[HSE06 hybrid DFT] BeHg3S4 (space group P-43m), +1.2% biaxial strain in the (001) plane: theoretical electronic band gap = 1.33 eV
[HSE06 hybrid DFT] hexagonal Cs2AgAuS2 (space group #187), P-6m2 configuration, 50% heteroatomic pairs: theoretical electronic band gap = 0.74 eV